Computed values

When Mo on In's site next to interstitial F in bixbyite In2O3 [Ia-3] (charge +1, spin 1/2, on the In site with 6 O at a mean 2.19 Å, about C1 symmetry, nucleus: In with 6 O at 2.16 to 2.25 Å, 3.42 Å from the atom with the most spin) is calculated with DD-PBE0 on HSE06 geometries (remark: the isotropic part lacks core polarization), the ¹¹⁵In isotropic hyperfine constant is 146 MHz and the anisotropic ¹¹⁵In hyperfine interaction constant b (A∥ = a + 2b) is 2.27 MHz.